Computed values

r²SCAN gives the (0001) surface of ZnO [P63mc] (wurtzite structure, 20.9 Å slab, with a stepped cut in a cell of 6.48 × 6.48 Å at 60°) (remark: may depend on the slab's thickness) a work function (the lower of its 2 distinct values) of 3.7 eV and a work function (the higher of its 2 distinct values) of 4.8 eV.